Simulation summary

- polar orthorhombic (Pca21) HfO2 with In on 6.25% of the cation sites and Nb on 6.25% of the cation sites, stress-free, one quasi-random Hf28In2Nb2O64 cell, uniform polarization reversal through the tetragonal structure: DFT (LDA) (remark: the same calculation in r2SCAN+rVV10 missed its lab check; the tetragonal structure is distorted; real films switch at far lower fields) Ec,int from the path's maximum slope, forward direction 18.8 MV/cm, intrinsic coercive field from the maximum slope of the switching path, backward 19.4 MV/cm
- polar o-ZrO2 with 6.25% of the cations replaced by Sc and 1.56% of the O sites left vacant as compensation, (111) film at +3% biaxial strain, one quasi-random Zr30Sc2O63 cell, uniform polarization reversal with oxygen crossing the cation planes, through Pbcm: DFT-PBEsol (remark: the same calculation in r2SCAN+rVV10 missed its lab check; the polar phase is strongly distorted; real films switch at far lower fields) Ec,int from the path's maximum slope, forward direction 16.0 MV/cm, intrinsic coercive field from the maximum slope of the switching path, backward 16.4 MV/cm
- Pca2₁ HfO2 with 6.25% Si on the cation sites, stress-free, one quasi-random Hf30Si2O64 cell, uniform polarization reversal with oxygen crossing the cation planes, through Pbcm: r2SCAN+rVV10 (remark: this method missed its lab check; real films switch at far lower fields) Ec,int from the path's maximum slope, forward direction 20.3 MV/cm, intrinsic coercive field from the maximum slope of the switching path, backward 20.2 MV/cm
- Pca21-phase ZrO2 with germanium on 3.12% of its cation sites and charge-uncompensated vacancies on 3.12% of its O sites, stress-free, one quasi-random Zr31GeO62 cell, uniform polarization reversal through the tetragonal structure: DFT (LDA) (remark: the same calculation in r2SCAN+rVV10 missed its lab check; real films switch at far lower fields) Ec,int from the path's maximum slope, forward direction 9.4 MV/cm, intrinsic coercive field from the maximum slope of the switching path, backward 10.4 MV/cm
- polar orthorhombic Hf0.5Zr0.5O2 (space group Pca2₁), (001) film at +2% biaxial strain, one quasi-random Hf16Zr16O64 cell, uniform polarization reversal through the tetragonal structure: DFT-PBEsol (remark: the same calculation in r2SCAN+rVV10 missed its lab check; the tetragonal structure is no minimum here, so the path may pass by others; real films switch at far lower fields) Ec,int from the path's maximum slope, forward direction 11.8 MV/cm, intrinsic coercive field from the maximum slope of the switching path, backward 11.8 MV/cm
- ZnO (wurtzite), Mg content 50% of cation sites, stress-free, one quasi-random Zn24Mg24O48 cell, uniform polarization reversal through the layered hexagonal structure: DFT-r2SCAN (remark: the same calculation in r2SCAN+rVV10 missed its lab check; real films switch at far lower fields) Ec,int from the path's maximum slope, forward direction 10.4 MV/cm, intrinsic coercive field from the maximum slope of the switching path, backward 10.5 MV/cm
- polar o-ZrO2 (Pca2_1) with a cation sublattice that is 12.5% Ta and 3.12% vacant, the vacancies compensating the Ta, stress-free, one quasi-random Zr27Ta4O64 cell, uniform polarization reversal with the polar and spacer layers swapping roles: DFT (LDA) (remark: the same calculation in r2SCAN+rVV10 missed its lab check; real films switch at far lower fields) Ec,int from the path's maximum slope, forward direction 7.6 MV/cm, intrinsic coercive field from the maximum slope of the switching path, backward 9.1 MV/cm
- wurtzite GaN with Hf on 18.8% of the cation sites and compensating vacancies on 6.25% of the cation sites, stress-free, one quasi-random Ga36Hf9N48 cell, uniform polarization reversal through the layered hexagonal structure: DFT-PBEsol (remark: the same calculation in r2SCAN+rVV10 missed its lab check; real films switch at far lower fields) Ec,int from the path's maximum slope, forward direction 24.2 MV/cm, intrinsic coercive field from the maximum slope of the switching path, backward 26.1 MV/cm
- polar Pca2₁ phase of HfO2 with 6.25 cat.% Y and compensating vacancies on 1.56% of O sites, the Y filling adjacent cation planes perpendicular to b in turn, stress-free, Hf30Y2O63 cell, uniform polarization reversal with the polar and spacer layers swapping roles: r2SCAN+rVV10 (remark: this method missed its lab check; another path to the same state is lower; real films switch at far lower fields) Ec,int from the path's maximum slope, forward direction 18.3 MV/cm, intrinsic coercive field from the maximum slope of the switching path, backward 17.5 MV/cm
- Pca2_1 Hf0.5Zr0.5O2:(Al,Ce) with 12.5% Al and 6.25% Ce on the cation sublattice and 3.12% charge-compensating V_O on the O sublattice, stress-free, one quasi-random Hf13Zr13Al4Ce2O62 cell, uniform polarization reversal with oxygen crossing the cation planes, through Pbcm: DFT-PBEsol (remark: the same calculation in r2SCAN+rVV10 missed its lab check; real films switch at far lower fields) Ec,int from the path's maximum slope, forward direction 17.2 MV/cm, intrinsic coercive field from the maximum slope of the switching path, backward 17.2 MV/cm
- polar orthorhombic HfO2 (space group Pca2_1) with 3.12% of the cations replaced by V and 1.56% of the anions replaced by N, stress-free, one quasi-random Hf31VO63N cell, uniform polarization reversal with oxygen crossing the cation planes, through Pbcm: DFT-PBEsol (remark: the same calculation in r2SCAN+rVV10 missed its lab check; real films switch at far lower fields) Ec,int from the path's maximum slope, forward direction 17.0 MV/cm, intrinsic coercive field from the maximum slope of the switching path, backward 17.0 MV/cm
- wurtzite GaN with B on 8.33% of the cation sites, (0001) film at +1% biaxial strain, one quasi-random Ga44B4N48 cell, uniform polarization reversal through the layered hexagonal structure: DFT (LDA) (remark: the same calculation in r2SCAN+rVV10 missed its lab check; real films switch at far lower fields) Ec,int from the path's maximum slope, forward direction 39.2 MV/cm, intrinsic coercive field from the maximum slope of the switching path, backward 39.7 MV/cm